Relaxed structures from a DFT study of N on O's site in amorphous In-Ga-Zn oxide (In:Ga:Zn = 1:1:4)

They can include metastable forms and reference structures, such as a clean host or a free molecule. Learned potentials proposed many of the starting structures, and made any amorphous part.

A periodic cell (Ga12In12NO83Zn48, charge +1), relaxed in r2SCAN:
156
Lattice="12.4251 0 0 0 12.4251 0 0 0 12.4251" pbc="T T T"
Zn 5.674 1.767 0.245
Zn 5.889 9.177 0.189
O 3.958 0.754 0.32
Zn 3.916 4.575 0.335
Zn 10.735 3.301 0.609
O 9.928 10.197 0.556
O 2.287 10.875 0.611
Ga 10.614 8.528 0.732
Ga 1.186 0 0.833
O 2.067 3.642 0.758
Zn 7.461 4.143 0.773
O 5.506 3.672 0.873
O 11.237 5.146 1.03
In 0.913 5.572 1.096
O 2.979 6.13 1.148
O 4.271 8.555 1.076
O 12.412 8.575 1.103
O 11.783 12.2 1.113
O 8.909 0.229 1.484
Zn 7.657 7.085 1.498
O 7.275 9.062 1.474
Zn 8.415 10.665 1.578
O 9.641 7.296 1.669
Zn 3.336 10.008 2.133
Ga 10.575 0.639 2.24
O 6.078 1.356 2.206
Zn 4.245 0.673 2.309
O 1.613 0.985 2.265
O 10.721 2.428 2.267
Ga 2.063 2.771 2.397
O 7.964 4.384 2.655
Zn 10.794 6.062 2.712
In 4.105 7.051 2.665
Zn 5.578 3.179 2.84
O 6.211 6.824 2.865
O 0.372 6.521 2.967
Zn 7.574 0.566 3.06
O 3.706 2.454 3.154
In 0.554 8.63 3.209
O 2.689 8.587 3.294
Zn 6.662 8.836 3.298
O 7.701 11.034 3.298
O 3.761 11.527 3.307
Zn 9.314 3.292 3.38
O 1.114 3.833 3.528
O 0.701 10.705 3.551
O 10.971 8.952 3.922
Zn 1.863 12.167 3.889
O 10.603 0.174 3.988
Zn 7.085 5.394 4.017
Zn 1.466 5.587 4.344
O 8.076 1.84 4.439
O 9.84 6.166 4.359
O 3.346 6.182 4.468
O 5.723 3.932 4.622
Zn 0.082 2.737 4.74
O 5.296 9.047 4.656
In 11.389 10.855 4.711
Zn 4.905 11.035 4.82
O 10.647 3.289 4.852
Ga 9.805 7.915 4.908
O 8.062 8.69 4.882
Zn 3.279 2.214 5.032
Ga 8.108 10.637 5.013
O 1.528 1.258 5.07
Zn 9.806 1.465 5.234
In 3.277 8.475 5.359
Zn 6.513 2.302 5.557
Zn 10.831 5.079 5.62
O 6.61 11.537 5.617
O 6.84 6.042 5.859
O 1.243 8.65 5.861
O 4.795 1.343 6.01
In 4.664 5.235 5.963
O 0.307 5.747 5.994
O 9.609 10.745 6.035
O 3.353 10.61 6.171
In 6.448 8.064 6.32
O 3.098 3.784 6.437
O 12.38 11.532 6.464
O 4.48 7.319 6.639
O 10.436 7.907 6.651
O 0.2 2.928 6.843
Zn 12.392 7.578 6.773
Zn 1.479 10.35 6.821
O 10.245 1.243 7.05
In 0.8 0.96 7.095
Zn 7.889 5.098 7.205
O 7.319 3.118 7.253
O 9.813 4.904 7.308
Zn 4.086 12.07 7.255
Zn 6.928 11.47 7.445
Zn 10.654 11.836 7.437
Zn 4.005 2.396 7.5
In 1.347 4.601 7.468
Zn 9.163 9.05 7.699
O 7.155 9.482 7.686
Zn 10.921 3.265 7.788
O 2.703 0.871 7.903
Zn 8.609 1.862 7.977
O 4.929 5.037 8.286
Zn 4.084 6.901 8.486
O 7.498 6.684 8.619
O 7.995 0.125 8.692
O 2.356 5.974 8.737
In 10.46 6.326 8.744
O 5.382 11.573 8.652
Zn 6.129 3.526 8.778
O 12.12 4.73 8.822
O 12.154 7.668 8.832
O 1.206 10.328 8.789
O 10.241 10.463 8.79
O 12.339 0.502 9.021
N 8.707 7.495 8.996
O 4.982 1.998 9.137
O 4.331 8.622 9.201
O 9.843 2.599 9.319
Zn 11.885 9.506 9.352
Zn 2.836 9.661 9.596
In 5.991 9.745 9.642
Zn 6.184 0.58 9.744
Zn 3.225 1.297 9.791
Zn 3.52 4.638 9.766
Ga 9.033 11.505 9.8
Zn 1.2 6.977 9.972
O 2.515 3.068 10.117
Ga 1.004 11.857 10.063
Zn 11.215 1.557 10.193
O 7.056 4.131 10.292
O 2.908 11.734 10.252
Zn 8.884 3.734 10.529
O 7.978 10.219 10.5
O 10.217 5.224 10.62
In 6.484 6.054 10.609
Ga 11.975 4.61 10.651
Ga 8.513 8.425 10.657
O 9.981 0.107 11.048
O 6.666 8.102 11.041
O 2.147 8.38 11.021
O 12.304 10.585 11.082
O 4.397 5.802 11.168
O 6.834 0.937 11.442
O 11.911 2.945 11.44
O 0.774 5.729 11.416
O 10.111 7.967 11.44
O 5.138 10.52 11.495
O 1.066 0.682 11.564
Zn 1.454 2.604 11.642
Ga 3.747 11.583 11.91
Zn 3.49 7.398 12.033
Ga 10.976 11.383 12.121
Zn 1.101 9.411 12.243
Zn 8.515 1.154 12.253
Zn 9.776 6.089 12.305
O 8.9 3.05 12.377
O 7.767 5.918 12.386

A periodic cell (Ga12In12NO83Zn48, charge +1), relaxed in HSE06:
156
Lattice="12.4251 0 0 0 12.4251 0 0 0 12.4251" pbc="T T T"
Zn 5.876 9.167 0.185
O 3.963 0.735 0.323
Zn 5.671 1.754 0.25
Zn 3.923 4.573 0.334
Zn 10.732 3.316 0.609
O 9.928 10.215 0.556
O 2.282 10.875 0.612
Ga 10.603 8.547 0.73
Ga 1.188 0.001 0.832
O 2.058 3.644 0.775
Zn 7.466 4.145 0.786
O 5.508 3.665 0.873
O 11.252 5.156 1.024
In 0.925 5.558 1.087
O 4.264 8.552 1.088
O 12.396 8.61 1.1
O 11.782 12.218 1.101
O 2.985 6.124 1.156
O 8.913 0.237 1.485
Zn 7.664 7.096 1.497
O 7.271 9.069 1.46
Zn 8.404 10.677 1.568
O 9.647 7.312 1.669
Zn 3.325 10.007 2.143
Ga 10.577 0.651 2.232
O 6.074 1.353 2.211
Zn 4.243 0.674 2.31
O 1.612 0.988 2.259
O 10.702 2.437 2.261
Ga 2.059 2.77 2.407
O 7.944 4.377 2.674
Zn 10.821 6.096 2.701
In 4.096 7.057 2.668
Zn 5.573 3.173 2.841
O 0.399 6.534 2.937
O 6.198 6.836 2.854
Zn 7.573 0.571 3.059
O 3.7 2.45 3.155
In 0.551 8.641 3.179
O 2.677 8.583 3.304
Zn 6.665 8.842 3.285
O 7.689 11.037 3.292
O 3.761 11.527 3.305
Zn 9.301 3.284 3.392
O 1.123 3.83 3.54
O 0.713 10.699 3.559
O 10.997 8.96 3.933
Zn 1.864 12.177 3.886
O 10.638 0.186 3.974
Zn 7.051 5.406 4.013
Zn 1.469 5.595 4.334
O 8.078 1.831 4.449
O 9.873 6.193 4.351
O 3.354 6.183 4.46
O 5.706 3.942 4.63
O 5.284 9.039 4.638
In 11.404 10.868 4.699
Zn 0.087 2.746 4.756
Zn 4.899 11.025 4.821
O 10.649 3.291 4.86
Ga 9.814 7.934 4.906
O 8.066 8.697 4.866
Zn 3.279 2.221 5.037
Ga 8.106 10.638 4.998
O 1.53 1.259 5.081
Zn 9.82 1.46 5.226
In 3.269 8.481 5.36
Zn 6.519 2.325 5.572
Zn 10.822 5.088 5.618
O 6.608 11.504 5.628
O 6.836 6.056 5.865
O 1.267 8.643 5.909
O 4.796 1.353 6.014
In 4.654 5.239 5.964
O 0.312 5.748 5.991
O 9.621 10.771 5.98
O 3.362 10.611 6.176
In 6.43 8.073 6.273
O 3.088 3.798 6.443
O 12.387 11.542 6.457
O 4.477 7.323 6.62
O 10.429 7.926 6.647
Zn 12.383 7.575 6.775
Zn 1.484 10.353 6.83
O 0.208 2.925 6.859
O 10.239 1.24 7.049
In 0.802 0.962 7.1
Zn 7.89 5.111 7.218
O 7.327 3.128 7.268
O 9.823 4.921 7.313
Zn 4.092 12.078 7.264
Zn 10.64 11.822 7.401
Zn 3.998 2.398 7.497
In 1.337 4.609 7.458
Zn 6.936 11.426 7.455
Zn 9.146 9.001 7.729
O 7.15 9.433 7.675
Zn 10.92 3.271 7.785
O 2.699 0.874 7.905
Zn 8.614 1.855 7.983
O 4.92 5.028 8.265
Zn 4.076 6.901 8.463
O 7.997 0.111 8.686
O 2.351 5.968 8.728
O 7.524 6.643 8.67
O 5.392 11.549 8.654
Zn 6.125 3.528 8.787
O 12.13 4.733 8.829
In 10.465 6.314 8.764
O 12.136 7.664 8.841
O 1.206 10.33 8.798
O 10.227 10.458 8.772
O 12.359 0.514 9.027
N 8.705 7.45 9.021
O 4.992 1.985 9.123
O 4.324 8.617 9.195
O 9.846 2.606 9.318
Zn 11.883 9.517 9.338
Zn 2.835 9.658 9.617
In 5.977 9.726 9.642
Zn 6.195 0.571 9.736
Zn 3.233 1.303 9.787
Zn 3.519 4.649 9.758
Ga 9.029 11.49 9.792
Zn 1.193 6.966 9.968
Ga 1.007 11.86 10.065
Zn 11.21 1.554 10.188
O 2.551 3.069 10.155
O 7.052 4.132 10.299
O 2.905 11.732 10.256
Zn 8.884 3.739 10.534
O 7.968 10.199 10.468
O 10.23 5.221 10.627
In 6.491 6.042 10.635
Ga 11.98 4.603 10.653
Ga 8.503 8.413 10.655
O 9.975 0.092 11.036
O 6.662 8.089 11.039
O 2.139 8.369 11.027
O 12.299 10.596 11.079
O 4.407 5.801 11.168
O 6.83 0.919 11.446
O 11.914 2.942 11.439
O 0.778 5.718 11.418
O 10.094 7.977 11.452
O 5.118 10.501 11.486
O 1.083 0.68 11.568
Zn 1.456 2.605 11.648
Ga 3.741 11.575 11.908
Zn 3.485 7.39 12.041
Ga 10.976 11.392 12.119
Zn 8.511 1.154 12.248
Zn 1.094 9.42 12.232
Zn 9.785 6.1 12.306
O 8.9 3.048 12.376
O 7.776 5.919 12.394

A periodic cell (Ga12In12O84Zn48), relaxed in r2SCAN:
156
Lattice="12.4251 0 0 0 12.4251 0 0 0 12.4251" pbc="T T T"
O 8.985 3.13 0.02
Zn 5.767 1.886 0.097
O 7.72 5.84 0.125
Zn 5.911 9.139 0.203
Zn 3.76 4.466 0.407
Zn 10.869 3.253 0.642
O 2.103 3.441 0.694
O 10.11 10.122 0.721
Ga 10.547 8.372 0.776
O 5.532 3.748 0.866
O 12.356 8.037 0.943
Zn 7.542 4.067 0.983
In 0.766 5.923 1.043
O 4.294 8.491 1.047
O 3.442 11.809 0.951
Ga 1.386 12.14 0.977
O 11.837 12.331 1.021
O 11.219 5.121 1.094
O 2.882 6.096 1.175
O 1.399 10.279 1.366
O 8.97 0.191 1.468
O 7.306 9.055 1.48
Zn 8.516 10.607 1.622
Zn 7.654 7.069 1.657
O 9.588 7.219 1.797
O 6.01 1.298 2.006
Zn 3.331 10.093 2.092
Ga 10.666 0.616 2.238
O 10.748 2.411 2.304
Ga 1.944 2.658 2.348
Zn 4.272 0.499 2.395
O 1.453 0.879 2.39
O 8.149 4.527 2.74
In 4.067 7.013 2.691
Zn 5.423 3.139 2.78
Zn 10.796 6.011 2.795
Zn 7.558 0.573 2.907
O 3.653 2.344 3.02
O 6.181 6.897 2.966
In 0.628 8.76 3.002
O 0.378 6.573 3.076
O 2.779 8.582 3.342
Zn 6.559 9.042 3.266
O 7.673 11.055 3.284
Zn 9.403 3.304 3.418
O 1.167 3.691 3.637
O 3.74 11.512 3.599
O 10.984 9.007 3.764
O 10.663 0.123 3.98
Zn 7.045 5.416 4.01
Zn 1.88 12.139 4.012
O 0.869 10.524 4.145
O 8.137 1.819 4.272
Zn 1.489 5.529 4.322
O 3.401 5.856 4.303
O 5.768 3.923 4.523
O 9.913 6.165 4.47
O 5.388 9.275 4.742
Zn 0.103 2.629 4.846
Ga 9.886 7.961 4.841
In 11.373 10.81 4.807
Zn 3.169 2.337 4.907
O 10.681 3.254 4.929
O 8.126 8.729 4.851
Ga 8.083 10.681 5.014
O 1.558 1.213 5.21
Zn 9.806 1.404 5.2
Zn 4.817 11.644 5.222
Zn 6.565 2.239 5.374
In 3.378 8.807 5.368
O 4.827 1.293 5.563
Zn 10.983 5.061 5.642
O 6.73 11.7 5.714
In 4.628 5.184 5.906
O 6.896 6.016 5.915
O 0.403 5.65 6.041
O 9.593 10.769 6.049
In 6.471 8.095 6.176
O 1.498 8.5 6.198
O 4.5 7.324 6.433
O 3.177 3.641 6.459
O 3.359 10.714 6.457
O 10.566 8.036 6.565
O 12.336 11.587 6.573
Zn 8.089 4.841 6.789
Zn 0.048 7.478 6.816
Zn 1.35 10.302 6.79
O 0.229 2.828 6.938
O 10.189 1.264 7.039
O 7.391 3.029 7.057
In 0.933 0.903 7.243
Zn 4.191 1.98 7.23
O 9.886 4.892 7.313
In 1.418 4.466 7.529
Zn 6.915 11.423 7.529
Zn 10.62 11.889 7.472
Zn 9.245 9.096 7.603
O 7.181 9.393 7.694
Zn 10.921 3.189 7.8
Zn 8.56 1.799 8.012
O 2.821 0.833 8.146
O 4.888 5.138 8.209
Zn 3.691 11.51 8.188
Zn 4.037 6.964 8.271
Zn 6.204 3.735 8.546
O 8.031 0.067 8.738
O 2.337 6.025 8.651
O 5.218 2.135 8.833
O 12.129 4.674 8.833
In 10.445 6.25 8.828
O 1.154 10.238 8.782
O 10.259 10.48 8.777
O 5.488 11.551 8.837
O 8.913 7.621 8.936
O 12.096 7.603 8.87
O 0.031 0.471 9.157
O 4.348 8.574 9.178
O 9.822 2.543 9.343
Zn 11.85 9.467 9.307
Zn 2.698 9.354 9.609
Zn 3.509 4.753 9.69
In 6.044 9.652 9.668
Zn 6.179 0.698 9.83
Zn 3.495 1.775 9.806
O 7.382 4.62 9.755
Ga 9.053 11.448 9.836
Zn 1.127 6.851 9.945
O 2.337 3.272 9.995
Ga 1.102 11.739 10.148
Zn 11.182 1.467 10.188
O 2.945 11.241 10.232
O 8.058 10.117 10.529
Zn 8.82 3.652 10.564
Ga 12 4.47 10.648
Ga 8.556 8.334 10.585
O 10.245 5.139 10.656
In 6.383 5.91 10.95
O 6.72 7.962 10.957
O 10.013 0.019 11.091
O 2.082 8.195 11.065
O 12.3 10.477 11.091
O 7.149 1.486 11.238
O 4.46 1.06 11.308
O 4.337 5.683 11.254
O 11.949 2.805 11.45
O 0.764 5.623 11.401
O 10.002 7.795 11.528
O 5.426 10.559 11.498
Zn 1.498 2.408 11.587
O 1.387 0.451 11.671
Ga 4.047 11.731 11.652
Zn 3.466 7.33 12.094
Zn 0.992 9.234 12.236
Ga 11.054 11.328 12.172
Zn 8.661 1.176 12.279
Zn 9.725 5.93 12.369
